ferroelectric t-PbTiO$_3$(001) (P4mm) between (001)-oriented aluminum plates with no voltage across them, film of 16 cation layers, bottom termination TiO$_2$, top termination PbO, face-centred cubic Al electrodes matched to the film lattice, ideal abrupt interfaces, single-domain by PBEsol with a finer k-mesh on r2SCAN+rVV10 geometries (remark: not checked against measurements; an electrode reconstructed) → energy of the up-polarized state relative to the down-polarized state -0.37 J/m2
short-circuited TiN(111)/Hf$_{0.5}$Zr$_{0.5}$O$_2$(001)/TiN(111) capacitor with a polar Pca2_1 film and Ti-terminated electrodes, 8 cation planes thick, ordered alloy, rock-salt TiN strained to fit the film, abrupt single-domain model, polarization counted from cubic fluorite, with Sc in place of all the outermost cations and 1/2 O removed for each outermost cation at its top interface by PBEsol on r2SCAN+rVV10 geometries (remark: not checked against measurements) → energy of the up-polarized state relative to the down-polarized state -0.50 J/m2
short-circuited Mo(110)/wurtzite Al$_{0.67}$Sc$_{0.33}$N(0001)/Mo(110) capacitor, 8 cation planes thick, ordered alloy with zigzag chains of the rarer cation, bcc Mo strained to fit the film, single domain, with Ti in place of the metal of the electrode's first plane at its top interface by PBEsol on r2SCAN+rVV10 geometries (remark: not checked against measurements; an interface reacted; an energy is sensitive to the k-mesh) → energy of the up-polarized state relative to the down-polarized state 0.83 J/m2
CoSi$_2$(001)/Pca2_1-Hf$_{0.5}$Zr$_{0.5}$O$_2$(001)/CoSi$_2$(001) junction in short circuit with Si termination of both electrodes, 8 cation planes thick, ordered alloy, fluorite-type CoSi2 strained to fit the film, abrupt single-domain model, polarization counted from cubic fluorite, with 1/2 F added for each outermost cation at its top interface by PBEsol with a finer k-mesh on r2SCAN+rVV10 geometries (remark: not checked against measurements; the electrode is strained by up to 5.1%; an electrode reconstructed) → energy of the up-polarized state relative to the down-polarized state 0.48 J/m2
short-circuited TiN(111)/ZrO$_2$(001)/TiN(111) capacitor with a polar Pca2_1 film and Ti-terminated electrodes, 8 cation planes thick, rock-salt TiN strained to fit the film, abrupt single-domain model, polarization counted from cubic fluorite, with 1/2 N added for each outermost cation at its top interface by PBEsol with a finer k-mesh on r2SCAN+rVV10 geometries (remark: not checked against measurements) → energy of the up-polarized state relative to the down-polarized state -0.25 J/m2
orthorhombic (Pca2_1) HfO$_2$(001) ferroelectric capacitor with Mo(110) electrodes at zero bias, 8 cation planes thick, bcc Mo strained to fit the film, abrupt single-domain model, polarization counted from cubic fluorite, with 1/2 O removed for each outermost cation at its top interface by PBEsol with a finer k-mesh on r2SCAN+rVV10 geometries (remark: not checked against measurements) → energy of the up-polarized state relative to the down-polarized state 0.22 J/m2
wurtzite Al$_{0.67}$Sc$_{0.33}$N(0001) film sandwiched between Ti-terminated TiN(111) electrodes under short-circuit conditions, 8 cation planes thick, ordered alloy with zigzag chains of the rarer cation, rock-salt TiN strained to fit the film, abrupt single-domain model, with Sc in place of all the outermost cations at its top interface by RPBE on r2SCAN+rVV10 geometries (remark: not checked against measurements; the electrode is strained by up to 5.6%) → energy of the up-polarized state relative to the down-polarized state 0.51 J/m2
ferroelectric orthorhombic (Pca2_1) Hf$_{0.5}$Zr$_{0.5}$O$_2$(001) sandwiched between RuAl(110) electrodes under short-circuit conditions, 8 cation planes thick, ordered alloy, CsCl-type RuAl strained to fit the film, abrupt single-domain model, polarization counted from cubic fluorite, with 1/2 F added for each outermost cation at its top interface by spin-polarized r2SCAN+rVV10 on geometries relaxed without spin (remark: not checked against measurements) → energy of the up-polarized state relative to the down-polarized state -0.35 J/m2
orthorhombic (Pca2_1) ZrO$_2$(111) ferroelectric capacitor with Ru(0001) electrodes at zero bias, 6 cation planes thick, hcp Ru strained to fit the film, abrupt single-domain model, polarization counted from cubic fluorite, with 1/2 F added for each outermost cation at its top interface by PBEsol with a finer k-mesh on r2SCAN+rVV10 geometries (remark: not checked against measurements) → energy of the up-polarized state relative to the down-polarized state -0.25 J/m2